Calculated properties

r²SCAN+rVV10 run on (010) CsZn4Ga5Te3Se9 surface (space group #1) finished: surface energy γ = 0.49 J m⁻²
DFT (r2SCAN) run on (01-12) Ti6Ru6OsAl surface (space group #166) finished: surface energy γ = 3.10 J m⁻²
DFT (r2SCAN) run on ThCo2Be3Al6 (space group P6/mmm), (20-21) surface, no spin finished: surface energy γ = 1.66 J m⁻²
DFT (r2SCAN) run on (111) Na8Al6HSi6O26F surface (space group #1) (remark: may be polar) finished: surface energy γ = 1.11 J m⁻²